Computed values

## tetragonal P42/nmc HfO2, clamped to the polar phase's (011) plane at 0% biaxial strain, in its own lowest orientation
r²SCAN+rVV10 results
remark: not checked against measurements
shortest edge of the pseudocubic cell: 5.039 Å
middle edge of the pseudocubic cell: 5.039 Å
longest edge of the pseudocubic cell: 5.231 Å

## Y:Hf0.5Zr0.5O2 in the antipolar Pbca phase, 6.25 cation% Y, with compensating V_O on 1.56% of O sites, stress-free, one quasi-random Hf15Zr15Y2O63 cell
r²SCAN+rVV10 results
shortest edge of the pseudocubic cell: 5.029 Å
middle edge of the pseudocubic cell: 5.094 Å
longest edge of the pseudocubic cell: 5.252 Å

## Zr:HfO2, tetragonal P42/nmc, 50% cation-site substitution, dopants ordered into adjacent cation planes in turn perpendicular to the polar-phase c axis, stress-free, Hf16Zr16O64 cell
DFT-HSE06 results
shortest edge of the pseudocubic cell: 5.066 Å
middle edge of the pseudocubic cell: 5.066 Å
longest edge of the pseudocubic cell: 5.194 Å

## monoclinic (P21/c) ZrO2:Ce, 6.25% cation substitution, dopants in successive adjacent cation planes perpendicular to the polar phase's c direction, stress-free, Zr30Ce2O64 cell
DFT-HSE06 results
remark: not checked against measurements
shortest edge of the pseudocubic cell: 5.177 Å
middle edge of the pseudocubic cell: 5.212 Å
longest edge of the pseudocubic cell: 5.355 Å

## t-phase ZrO2 (space group P42/nmc) with 3.12 cation% Y and 3.12 cation% Ta, stress-free, one quasi-random Zr30YTaO64 cell
DFT-r2SCAN results
remark: not checked against measurements
shortest edge of the pseudocubic cell: 5.095 Å
middle edge of the pseudocubic cell: 5.099 Å
longest edge of the pseudocubic cell: 5.232 Å

## antipolar orthorhombic Pbca ZrO2 with cation fractions of 6.25% scandium and 6.25% niobium, stress-free, one quasi-random Zr28Sc2Nb2O64 cell
DFT-PBEsol results
remark: not checked against measurements
shortest edge of the pseudocubic cell: 5.005 Å
middle edge of the pseudocubic cell: 5.059 Å
longest edge of the pseudocubic cell: 5.234 Å

## HfO2 in the orthorhombic Pbcn structure with 3.12% Ca on the cation sublattice and 1.56% charge-compensating vacancies on the O sublattice, stress-free, one quasi-random Hf31CaO63 cell
DFT-r2SCAN results
remark: not checked against measurements
shortest edge of the pseudocubic cell: 4.919 Å
middle edge of the pseudocubic cell: 5.232 Å
longest edge of the pseudocubic cell: 5.727 Å

## polar orthorhombic (Pca21) ZrO2 with Sr on 3.12% of the cation sites and compensating vacancies on 1.56% of the O sites, clamped to the polar phase's (001) plane at -3% biaxial strain, in its own lowest orientation, one quasi-random Zr31SrO63 cell
DFT-r2SCAN results
remark: not checked against measurements
shortest edge of the pseudocubic cell: 4.925 Å
middle edge of the pseudocubic cell: 5.138 Å
longest edge of the pseudocubic cell: 5.355 Å

## polar orthorhombic (Pca21) Hf0.5Zr0.5O2 with Ga on 6.25% of the cation sites and compensating vacancies on 1.56% of the O sites, clamped to the polar phase's (001) plane at -2% biaxial strain, in its own lowest orientation, one quasi-random Hf15Zr15Ga2O63 cell
r²SCAN+rVV10 results
remark: not checked against measurements
shortest edge of the pseudocubic cell: 4.926 Å
middle edge of the pseudocubic cell: 5.139 Å
longest edge of the pseudocubic cell: 5.263 Å

## Si-doped m-Hf0.5Zr0.5O2 (space group P21/c), 6.25 cat.% Si, with uncompensated O vacancies at 3.12% of O sites, stress-free, one quasi-random Hf15Zr15Si2O62 cell
DFT-r2SCAN results
remark: not checked against measurements
shortest edge of the pseudocubic cell: 5.124 Å
middle edge of the pseudocubic cell: 5.126 Å
longest edge of the pseudocubic cell: 5.349 Å

## P42/nmc tetragonal HfO2, Y on 12.5% of cation sites, compensating O vacancies on 3.12% of O sites, clamped to the polar phase's (111) plane at +2% biaxial strain, in its own lowest orientation, one quasi-random Hf28Y4O62 cell
r²SCAN+rVV10 results
remark: not checked against measurements; the tetragonal cell is distorted, and is tetragonal only on average
shortest edge of the pseudocubic cell: 5.148 Å
middle edge of the pseudocubic cell: 5.150 Å
longest edge of the pseudocubic cell: 5.155 Å

## polar orthorhombic (Pca21) ZrO2 with Y on 6.25% of the cation sites and compensating vacancies on 1.56% of the O sites, clamped to the polar phase's (111) plane at 0% biaxial strain, in its own lowest orientation, one quasi-random Zr30Y2O63 cell
DFT-r2SCAN results
remark: not checked against measurements
shortest edge of the pseudocubic cell: 5.089 Å
middle edge of the pseudocubic cell: 5.132 Å
longest edge of the pseudocubic cell: 5.290 Å

## polar orthorhombic (Pca21) Hf0.5Zr0.5O2 with Mg on 3.12% of the cation sites and compensating vacancies on 1.56% of the O sites, clamped to the polar phase's (111) plane at +1% biaxial strain, in its own lowest orientation, one quasi-random Zr16Hf15MgO63 cell
DFT-r2SCAN results
remark: not checked against measurements
shortest edge of the pseudocubic cell: 5.075 Å
middle edge of the pseudocubic cell: 5.102 Å
longest edge of the pseudocubic cell: 5.284 Å

## HfO2 with the monoclinic P21/c structure, Sm acceptors on 12.5% of the cation sublattice, O-site vacancies (3.12%) providing charge compensation, stress-free, one quasi-random Hf28Sm4O62 cell
r²SCAN+rVV10 results
remark: not checked against measurements
shortest edge of the pseudocubic cell: 5.154 Å
middle edge of the pseudocubic cell: 5.217 Å
longest edge of the pseudocubic cell: 5.307 Å

## ZrO2:Ba,W (6.25 and 6.25 cat%, respectively) in the monoclinic P21/c phase, stress-free, one quasi-random Zr28Ba2W2O64 cell
r²SCAN+rVV10 results
remark: not checked against measurements
shortest edge of the pseudocubic cell: 5.196 Å
middle edge of the pseudocubic cell: 5.208 Å
longest edge of the pseudocubic cell: 5.431 Å

## monoclinic (P21/c) HfO2 where Y occupies 6.25% of the cation sites and F occupies 3.12% of the anion sites, stress-free, one quasi-random Hf30Y2O62F2 cell
DFT-PBEsol results
remark: not checked against measurements
shortest edge of the pseudocubic cell: 5.125 Å
middle edge of the pseudocubic cell: 5.185 Å
longest edge of the pseudocubic cell: 5.296 Å

## antipolar orthorhombic Pbca HfO2 with cation fractions of 3.12% scandium and 3.12% niobium, stress-free, one quasi-random Hf30ScNbO64 cell
DFT-r2SCAN results
remark: not checked against measurements
shortest edge of the pseudocubic cell: 5.000 Å
middle edge of the pseudocubic cell: 5.059 Å
longest edge of the pseudocubic cell: 5.224 Å

## antipolar orthorhombic (Pbca) ZrO2 with Ta on 12.5% of the cation sites and N on 6.25% of the anion sites, stress-free, one quasi-random Zr28Ta4O60N4 cell
r²SCAN+rVV10 results
remark: not checked against measurements
shortest edge of the pseudocubic cell: 5.011 Å
middle edge of the pseudocubic cell: 5.074 Å
longest edge of the pseudocubic cell: 5.242 Å

## antipolar orthorhombic (Pbca) HfO2 with Ba on 3.12% of the cation sites and compensating vacancies on 1.56% of the O sites, clamped to the polar phase's (001) plane at 0% biaxial strain, in its own lowest orientation, one quasi-random Hf31BaO63 cell
DFT-r2SCAN results
remark: not checked against measurements
shortest edge of the pseudocubic cell: 5.033 Å
middle edge of the pseudocubic cell: 5.085 Å
longest edge of the pseudocubic cell: 5.269 Å

## antipolar orthorhombic (Pbca) HfO2 with B on 6.25% of the cation sites and compensating vacancies on 1.56% of the O sites, stress-free, one quasi-random Hf30B2O63 cell
r²SCAN+rVV10 results
remark: not checked against measurements
shortest edge of the pseudocubic cell: 5.024 Å
middle edge of the pseudocubic cell: 5.029 Å
longest edge of the pseudocubic cell: 5.202 Å

## polar orthorhombic (Pca21) ZrO2 with Ba on 3.12% of the cation sites and compensating vacancies on 1.56% of the O sites, clamped to the polar phase's (001) plane at +3% biaxial strain, in its own lowest orientation, one quasi-random Zr31BaO63 cell
DFT (LDA) results
remark: not checked against measurements
shortest edge of the pseudocubic cell: 4.918 Å
middle edge of the pseudocubic cell: 5.168 Å
longest edge of the pseudocubic cell: 5.389 Å

## HfO2 with the monoclinic P21/c structure, Gd acceptors on 6.25% of the cation sublattice, O-site vacancies (1.56%) providing charge compensation, clamped to the polar phase's (001) plane at -3% biaxial strain, in its own lowest orientation, one quasi-random Hf30Gd2O63 cell
DFT-r2SCAN results
remark: not checked against measurements
shortest edge of the pseudocubic cell: 4.898 Å
middle edge of the pseudocubic cell: 5.109 Å
longest edge of the pseudocubic cell: 5.454 Å

## polar orthorhombic (Pca21) ZrO2 with Ge on 6.25% of the cation sites, clamped to the polar phase's (001) plane at +2% biaxial strain, in its own lowest orientation, one quasi-random Zr30Ge2O64 cell
r²SCAN+rVV10 results
remark: not checked against measurements
shortest edge of the pseudocubic cell: 4.986 Å
middle edge of the pseudocubic cell: 5.143 Å
longest edge of the pseudocubic cell: 5.402 Å

## Ce-doped tetragonal Hf0.5Zr0.5O2 (P42/nmc) with 12.5% of the cation sites substituted, clamped to the polar phase's (111) plane at 0% biaxial strain, in its own lowest orientation, one quasi-random Hf14Zr14Ce4O64 cell
r²SCAN+rVV10 results
remark: not checked against measurements; the tetragonal cell is distorted, and is tetragonal only on average
shortest edge of the pseudocubic cell: 5.118 Å
middle edge of the pseudocubic cell: 5.130 Å
longest edge of the pseudocubic cell: 5.222 Å